Computed values

Q: What does r²SCAN+rVV10 give for a 180° wall with an (100) wall plane in the polar o-phase (Pca2_1) of ZrO2 (with the tetragonal pattern reversed and the polar layers in register, at -2% biaxial strain across the polar axis) (remark: not checked against measurements)?
A: The domain-wall energy is 142.2 mJ/m², the Eb for moving the whole wall by one step via oxygen crossing the cation plane is 38.8 mJ/m², the field that removes the barrier for the whole wall to move at 0 K (with oxygen crossing the cation plane) is 3.9 MV/cm, the change in P across the wall, with O moving through the cation plane is 128.9 μC cm⁻² and the wall-normal expansion is -5 pm.

Q: What does PBEsol give for a 180° wall with an (010) wall plane in the polar o-phase (Pca2_1) of HfO2 (with the tetragonal pattern reversed and the polar layers shifted by half a cell) (remark: not checked against measurements; the cell's two walls differ)?
A: The domain-wall energy is 346.5 mJ/m².

Task: estimate the r2SCAN result for the 180° domain wall on (010) in polar orthorhombic (Pca21) Hf0.5Zr0.5O2 (with the tetragonal pattern kept and the polar layers in register, cations ordered in planes that alternate along c, at +1% biaxial strain across the polar axis) (remark: not checked against measurements).
Answer: domain-wall energy 289.6 mJ/m², DW motion barrier for a uniform one-step displacement of the whole wall, O confined to its cation tetrahedron 61.8 mJ/m² and cross-wall polarization change (O staying in its cation tetrahedron) 95.7 μC cm⁻²